Simulation summary

Sr3AsCl3 (Pm-3m) by r2SCAN -> mass density 3.27 g cm⁻³, formation energy with respect to competing phases -45 meV/atom, atomization energy per atom 4.09 eV per atom
Co5Ni (P4/mmm) by r2SCAN -> maximum magnetic moment on an individual atom 2.07 μ_B, saturation magnetization 1.82 T, absolute value of the spin polarization at EF 72 %, magnetic energy difference ΔE = E_other − EFM (lowest-energy other order) 178 meV per magnetic atom
ordered Sn0.5Ge0.5Te (R3m) by HSE06 -> calculated direct band gap 0.76 eV
AuInSe2 (P-42_1m) by r2SCAN+rVV10 -> average volume per atom 26.8 A^3/atom